DFT results

C3 Nb1 Si2 [P3m1], -1.2% (11-20) biaxial strain by MS2 → density of states N(E) averaged over approximately E_F ± 0.4 eV 0.278 states/eV per atom
TiCo6Ge6 [P6/mmm] by GGA-PBEsol → density of states N(E) averaged over approximately E_F ± 0.4 eV 0.774 states/eV per atom
Co1 Fe2 Ni1 [Amm2] by r²SCAN (remark: doubtful: it relaxed to a cell whose proportions differ from the given one's by over 8%) → density of states N(E) averaged over approximately E_F ± 0.4 eV 0.766 states/eV per atom, degree of spin polarisation around E_F -65.32 %, highest spin magnetic moment among all atomic sites 3.086 μB
La-123 [Pmmm], at 5 GPa by r²SCAN → density of states N(E) averaged over approximately E_F ± 0.4 eV 0.271 states/eV per atom
HfWVC3 [P-3m1], at 5 GPa by SCAN → density of states N(E) averaged over approximately E_F ± 0.4 eV 0.397 states/eV per atom
Cu1 Li1 Sb6 Zr4 [I-42m], uniaxial ε_[110] = -3%, ε_⊥ = 0 by GGA-PBEsol → density of states N(E) averaged over approximately E_F ± 0.4 eV 0.555 states/eV per atom, applied uniaxial stress (σ > 0 for tension) -4.245 GPa
Pd9In2Sn [P-3m1], on the lattice of Ag9In2Sn by SCAN (remark: doubtful) → density of states N(E) averaged over approximately E_F ± 0.4 eV 0.618 states/eV per atom
cubic dititanium carbide, +3% biaxial strain in (001), no Poisson relaxation by GGA-PBEsol → density of states N(E) averaged over approximately E_F ± 0.4 eV 0.555 states/eV per atom
Al1 B2 N3 [P3m1] by WC → density of states N(E) averaged over approximately E_F ± 0.4 eV 0.195 states/eV per atom
KCo2In9 [P6/mmm], -1.5% biaxial strain in the (10-10) plane by GGA-PBEsol → density of states N(E) averaged over approximately E_F ± 0.4 eV 0.303 states/eV per atom, E_strained − E_unstrained 3.936 meV/atom, direction-averaged in-plane stress σ_ip (positive for tension) -1.641 GPa
Cs1 Ga7 [R-3m], uniaxial [0001] strain of -1% by r²SCAN → density of states N(E) averaged over approximately E_F ± 0.4 eV 0.169 states/eV per atom, E_strained − E_unstrained 0.840 meV/atom, applied uniaxial stress (σ > 0 for tension) -0.918 GPa
C3 Nb1 Ta2 [P-6m2], uniaxial [0001] strain of -3% by GGA-PBEsol → density of states N(E) averaged over approximately E_F ± 0.4 eV 0.394 states/eV per atom
Fe1 Ni2 Ti2 Zr1 [P2_1/m] by LDA → density of states N(E) averaged over approximately E_F ± 0.4 eV 0.772 states/eV per atom
CeGdCuO4 [Cmcm] by GGA-PBEsol → density of states N(E) averaged over approximately E_F ± 0.4 eV 0.534 states/eV per atom, degree of spin polarisation around E_F 58.66 %, highest spin magnetic moment among all atomic sites 6.786 μB
Co9 Ta2 W1 [R3m], uniaxial [11-20] strain of +1.5% by GGA-PBE → density of states N(E) averaged over approximately E_F ± 0.4 eV 0.975 states/eV per atom
Mo3 Se8 V1 [Pmm2], [001]–[010] shear strain: +4.5% by MS2 → density of states N(E) averaged over approximately E_F ± 0.4 eV 0.268 states/eV per atom
N2 Ti1 W1 [P-6m2] by rSCAN → density of states N(E) averaged over approximately E_F ± 0.4 eV 0.529 states/eV per atom
Fe1 V1 [Cmmm] by GGA-PBE → density of states N(E) averaged over approximately E_F ± 0.4 eV 0.889 states/eV per atom, highest spin magnetic moment among all atomic sites 1.722 μB; vs measured: Fe1 V1 (Pm-3m): ordered moment 0.9 μB (for Fe, ordered alloy, sublattice average, slight atomic disorder, neutron diffraction)
Al9 Nb1 W2 [P-1] by GGA-PBE → density of states N(E) averaged over approximately E_F ± 0.4 eV 0.278 states/eV per atom
Nb2CN [Cmmm], Cmmm order by GGA-PBE → density of states N(E) averaged over approximately E_F ± 0.4 eV 0.399 states/eV per atom
Mo4 S5 Se1 Te2 [P3m1], at 2 GPa by PBE+D3(BJ) (remark: doubtful) → density of states N(E) averaged over approximately E_F ± 0.4 eV 0.116 states/eV per atom
rutile VO2 [P42/mnm], started as rutile by GGA-PBE → density of states N(E) averaged over approximately E_F ± 0.4 eV 0.544 states/eV per atom, degree of spin polarisation around E_F 85.15 %, highest spin magnetic moment among all atomic sites 0.839 μB, total energy with respect to the I4/mmm structure 13.11 meV/atom
Nb1 S8 W3 [Pmm2], [100]–[001] shear strain: +0.75% by LDA → density of states N(E) averaged over approximately E_F ± 0.4 eV 0.230 states/eV per atom
Al6 Cu5 Rh1 [Pmmm] by r2SCAN+SOC (remark: doubtful) → density of states N(E) averaged over approximately E_F ± 0.4 eV 0.213 states/eV per atom